Simulation summary

- hydroxylated Al2O3(0001) of the α phase, with 15.3 bridging OH groups per nm², reaction O-H* + O-Zr(NEtMe)3* → (O)2Zr(NEtMe)2* + HNEtMe (later ligand exchange; following O-H* + Zr(NEtMe)4 → O-Zr(NEtMe)3* + HNEtMe; the grafted Zr is bonded to one O and two OH of the surface), slab area 1.37 nm² per cell: r2SCAN+rVV10 TS bond length of the new H-N bond 1.49 Å, TS bond length of the scissile O-H bond 1.10 Å, TS bond length of the scissile Zr-N bond 2.30 Å
- cubic AlRu (Pm-3m), point defect Cd(Ru): PBEsol on r2SCAN geometries (remark: not checked against measurements) heat of solution of cadmium (references: bulk Cd and bulk Ru) 0.97 eV
- monoclinic HfO2, nearest-neighbor Si(Hf)–Si(Hf) pair, charge -1, spin 1/2, about C1 symmetry, nucleus: Si with 3 O at 1.67 to 1.70 Å, part of the defect and with the most spin: DD-PBE0 on HSE06 geometries (remark: this charge is never the stable one) local spin population from Voronoi analysis 0.606 electrons
- trigonal Ta2N (P-3m1), free-standing (0001) slab, 2.45 nm thick,, 15 atomic planes, both surfaces ending in Ta 1.26 Å above the adjacent N plane as cut: PBEsol on rescaled r2SCAN geometries (remark: not checked against measurements) E − E_bulk per atom at 0 K 0.216 eV per atom, energy relative to bulk, normalised to the nominal surface area (T = 0 K) 3.20 J/m^2
- unpassivated clean GaAs(110) surface, reaction H2S(g) → SH* + H* (dissociative adsorption; SH goes to the Ga atom and H to the As atom) at two top atoms that face each other across a trough (bare Ga and bare As), periodic surface cell, 1.35 nm²: ωB97M-V//r2SCAN+rVV10 (remark: not checked against measurements) adsorption energy before reaction (negative if bound) -0.76 eV, reaction energy with the separated reactants as the zero of energy, to the product -0.62 eV
- cubic ZrC (Fm-3m), Si in solid solution, chemical potentials bounded by the elemental phases or spontaneous vacancy formation, competing compounds not considered: optB86b-vdW on r2SCAN geometries (remark: not checked against measurements) equilibrium Ea for interstitial diffusion from the ground-state site, Zr-rich 5.71 eV, equilibrium Ea for interstitial diffusion from the ground-state site, C-rich 4.52 eV
- V_O–H pair near the monoclinic HfO2(001)/amorphous SiO2 heterointerface, 2.0 Å deep in a-SiO2, measured from interface 1: TASK (remark: one site in one model; includes a wider rearrangement of the stack; the same calculation in HSE06 missed its lab check) Et − EV (+1/-1, m-HfO2) 4.58 eV
- reaction HMe-amd* → Me-amd* + H* on Ni/Si-terminated NiSi(010) (axes b < a < c), HMe-amd: N,N'-dimethylacetamidine, Me-amd: N,N'-dimethylacetamidinate: RPBE//rev-vdW-DF2 (remark: not checked against measurements) reaction energy at infinite separation of the adsorbed species -0.66 eV
- α-cristobalite SiO2(101) with 4.9 single silanols per nm², reaction In-O-H* + ZnEt2 → In-O-ZnEt* + C2H6 (next cycle's ligand exchange; following O-H* + InMe3 → O-InMe2* + CH4 and then O-InMe2* + H2O → O-InMe(OH)* + CH4 and then O-InMe(OH)* + H2O → O-In(OH)2* + CH4; the grafted In is bonded to one O and one OH of the surface), 1.63 nm² cell: r2SCAN+rVV10 (remark: the starting surface has a lower form) TS bond length of the new H-C bond 1.54 Å, TS bond length of the new Zn-O bond 2.88 Å, TS bond length of the scissile O-H bond 1.14 Å, TS bond length of the scissile Zn-C bond 2.09 Å, lower bound on the imaginary frequency of the transition state 569 cm-1
- added hydrogen atom in amorphous Ru37Ta37N26, in one cell, at the most stable site, with nearby atoms Ru 1.68, Ta 2.01, Ta 2.10 Å away: DFT (r2SCAN) (remark: a learned potential made the glass) H vib. freq. (lowest of 3, fixed host) 779 cm-1, intermediate of the three vibrational eigenfrequencies of the H atom in a static host 1090 cm-1, highest of the three H vibrational frequencies with host atoms fixed 1763 cm-1
- 4H-SiC (P6_3mc), point defect Au(Si), 4H polytype, charge -2, spin 1/2, on the hexagonal site of Si, about Cs symmetry, nucleus: Si with 4 C at 1.84 to 1.90 Å, 3.07 Å from the atom with the most spin, mean of 2 alike: PBEsol on HSE06 geometries (remark: rough, as it's sensitive to the k-mesh; the isotropic part lacks core polarization) ²⁹Si isotropic hyperfine coupling constant 11.1 MHz, anisotropic part b of the silicon-29 hyperfine interaction (where A∥ = a + 2b) -0.63 MHz
- gas-phase protolysis Cu(iPr-amd) + (CH3)2NNH2 → Cu(CH3N(CH3)NH) + HiPr-amd, HiPr-amd: N,N'-diisopropylacetamidine, iPr-amd: N,N'-diisopropylacetamidinate: r2SCAN-D4//ωB97X-D3(BJ) (remark: the same calculation in ωB97M-V missed its lab check on activation energies; the saddle lies below the separated products) 298 K activation enthalpy for the singlet channel measured from the separated-reactant asymptote -114.7 kJ/mol